Calculated properties

At the LAK level, Ba2Hf2N3Cl3 (space group P-4m2) shows a m_h* (harmonic average over directions) of 0.631 m₀.